When Y3Ag4Ge4 (Immm) is calculated with r2SCAN, the electrons per atom (filled shells, Y 4d) is 2.1, the band centre from the Fermi level (filled shells, Y 4d) is -2.53 eV, the electrons per atom (filled shells, Ag 4d) is 9.7, the band centre from the Fermi level (filled shells, Ag 4d) is -5.46 eV, the electrons per atom (filled shells, Ge 4s) is 1.4 and the band centre from the Fermi level (filled shells, Ge 4s) is -8.95 eV.
We ran r2SCAN+rVV10 on KBiSn2F8 (P2/m) and found that its electrons per atom (filled shells, K 3p) is 6.0, its band centre from the valence band top (filled shells, K 3p) is -11.96 eV, its electrons per atom (filled shells, Bi 6s) is 1.9, its band centre from the valence band top (filled shells, Bi 6s) is -9.02 eV, its electrons per atom (filled shells, Bi 6p) is 1.0 and its band centre from the valence band top (filled shells, Bi 6p) is -5.57 eV.